[rev-vdW-DF2] SiH2N(C(CH3)(NCH3))(CH3) adsorbed on the Ru(10-15) surface (remark: some starts fell apart, so it may be short-lived): shortest N–Ru bond length between adsorbate and surface = 2.11 Å, shortest C–Ru bond length between adsorbate and surface = 2.12 Å, shortest Si–Ru bond length between adsorbate and surface = 2.37 Å, shortest H–Ru bond length between adsorbate and surface = 1.73 Å, maximum C–N bond distance in the adsorbate = 1.48 Å, C–C bond length in the adsorbate = 1.51 Å